Simulation summary

methylated a-SiO₂ representing SiOCH, with surface densities of 2.8 nm⁻² for Si-CH₃ and 1.4 nm⁻² for OH, trichloro(cyclopentadienyl)hafnium adsorbed, slab cell with a surface area of 1.45 nm²
functional: transition-state theory on HSE06-D3(BJ)//r2SCAN+rVV10
remark: not checked against measurements; one patch of a glass that a learned potential made; the slab may have a lower form
activation energy of non-dissociative desorption at 250 °C (Arrhenius): 0.80 eV
log10(k_des/s⁻¹) for molecular desorption at 150 °C: 9.2
log10(k_des/s⁻¹) for molecular desorption at 250 °C: 11.0
log10(k_des/s⁻¹) for molecular desorption at 350 °C: 12.2
log10(k_des/s⁻¹) for molecular desorption at 450 °C: 13.1